DFT results

[RPBE//r2SCAN+rVV10] amorphous HfO2 with 6.7 F/nm², reaction Hf* + 4 F* + 2 CH3OH(g) → Hf vacancy + HfF2(OCH3)2(g) + 2 HF(g) at a top Hf atom (originally bonded to 5 F and 1 O), 1.19 nm² cell (remark: r2SCAN+rVV10 missed its lab check on which materials etch; one patch of a glass that a learned potential made; the surface is metastable, as it has a lower form): net reaction energy per atom removed = 2.43 eV
[ωB97M-V//ωB97X-D3(BJ)] the gas-phase dissociation SiMe2(NH2)⁻ → SiMe2⁻ + NH2 (remark: not checked against measurements): dissociation energy at 0 K = 3.83 eV
[ωB97M-V//ωB97X-D3(BJ)] gas-phase reaction RuH3⁻ → RuH2⁻ + H (remark: not checked against measurements; a ground state's spin is unsure): dissociation energy at 0 K = 2.49 eV
[transition-state theory on rev-vdW-DF2//r2SCAN+rVV10] β-Si3N4(0001) terminated with 6.0 Cl/nm² and 6.0 NH/nm², reaction Cl* + SiMe3(NMe2) → NMe2* + SiMe3Cl (SiMe3(NMe2) = (dimethylamino)trimethylsilane), 1.50 nm² cell, gas at 10 Pa (remark: this method missed its lab check on sticking probabilities; the saddle covers only part of the step): common logarithm of the net per-site reaction rate in s⁻¹ at 150 °C, competition from other reactions ignored = -43.3, common logarithm of the net per-site reaction rate in s⁻¹ at 250 °C, competition from other reactions ignored = -35.8, common logarithm of the net per-site reaction rate in s⁻¹ at 350 °C, competition from other reactions ignored = -30.8, common logarithm of the net per-site reaction rate in s⁻¹ at 450 °C, competition from other reactions ignored = -27.1
[HSE06 on r2SCAN geometries] amorphous In-Ga-Zn-O (In:Ga:Zn = 1:3:2), O atom (bonded to 1 Ga and 2 Zn; 2.74 Å from the defect) at interstitial H (charge -1; as H on metal; nearest metals Ga at 1.6 Å, Zn at 2.0 Å, Ga at 2.6 Å, Ga at 2.9 Å and Ga at 3.0 Å) (remark: such values missed their lab check; a learned potential made the glass; usually not the lowest form at this charge): electric quadrupole coupling constant C_Q of the O-17 nucleus = 4.62 MHz
[DD-RSH-CAM] Si2ON2 in Cmc21, Zn on Si's site: minimum stable charge q_min = -2 e
[ωB97M-V/SMD//B3LYP-D4 with 12 explicit outer waters] the aqueous equilibrium [Bi(NH3)4(H2O)4]³⁺ + NH3 ⇌ [Bi(NH3)5(H2O)3]³⁺ + H2O (remark: this method missed its lab check; the method's mean absolute error on like measurements is 1.8 log units): log10 of the stability constant at 25 °C = -0.4, standard reaction Gibbs energy at 25 °C = 2.3 kJ mol⁻¹
[LC-ωPBE-D3(BJ)/SMD//B3LYP-D4] Ge–Sn bond cleavage in GeH3-SnH3 (a cluster model of GeSn) by OH⁻ in aqueous solution, 3 further explicit waters, etchant at 1 mol/L, direct path with no adduct (remark: this method missed its lab check): ΔG(separated reactants → reactant complex) at 25 °C = 30.2 kJ mol⁻¹, G_rel of the first TS (Ge-O forming, Ge-Sn breaking) at 25 °C, referenced to the free reactants = 86.7 kJ mol⁻¹, ΔG of the intermediate vs. separated reactants (bond broken, new group bound to the center, 25 °C) = 75.7 kJ mol⁻¹, free energy of the hydrogen-transfer transition state TS2 with respect to the isolated reactants at 25 °C = 112.4 kJ mol⁻¹, relative Gibbs energy of the post-reaction complex (25 °C, separated reactants as zero) = 44.5 kJ mol⁻¹